Simulation summary

GeSi2N4 (space group Pm, No. 6), neutral point defect V(N) (site 6 of 8), supercell size: 28 atoms by LDA (remark: doubtful) → total spin moment ms of the cell 0.058 μB, maximum local spin moment 0.028 μB
Co2Ir(001) surface (space group C2/c, No. 15), film thickness 10.4 Å by GGA-PBEsol → DOS near EF (about ±0.2 eV) 1.373 states/eV per atom, degree of spin polarisation around EF -13.71 %, maximum local spin moment 1.748 μB
AlIn2Ga9Se3S9 (space group P31m) by LAK (remark: doubtful: it includes the strain energy of another functional's geometry) → formation energy referenced to the P3m1 phases of InGa3SeS3 and AlGa3SeS3 -8.927 meV atom⁻¹
Cu2NI (space group C2, No. 5) by RPBE → cell volume per atom 21.9 Å3/atom